Formula, Space group, Case, Functional, Remark, Result
SnBr2I2, C2/c, at 4.5 GPa, r2SCAN+D3(BJ), without LO-TO splitting, top zone-centre optical mode 272 cm-1
Ti2TaW3, "Cmmm, #65", -, HSE, without LO-TO splitting, top zone-centre optical mode 258 cm-1
CsLiCdS2, P3m1, -, RS-DDH, -, theoretical lowest direct band-gap energy E_dir 3.044 eV
SnTaS3Se, P3m1, -, r2SCAN+rVV10, without LO-TO splitting, top zone-centre optical mode 359 cm-1